crystal  system  method  remark  IR band intensity per simulation cell (electric field along the surface normal) [km/mol]
clean Si(001)-2×1  band of the Si-Si stretch of SiH2 bonded to C and Si (mixed with the motion of the slab's own bonds; one mode per cell) at the reacting site after the step SiH3CH3(g) → SiH2CH3* + H* (at the two atoms of one dimer (bare Si and bare Si)), 2.4 nm² cell  r2SCAN+rVV10  not checked against measurements; this method's intensities are noisy on Si and Ge, and weak ones by twofold or more; the product may have lower forms  0.7
α-cristobalite SiO2(101) with 4.9 single silanols per nm²  band of the antisymmetric C-H stretch of CH3 bonded to N (the lower in wavenumber of 2 such; 2 modes per cell) at the reacting site after the step O-H* + SiMe2(NMe2)2 → O-SiMe(NMe2)2* + CH4, 1.6 nm² cell  DFT (PBEsol)  not checked against measurements; the product may have lower forms  1.2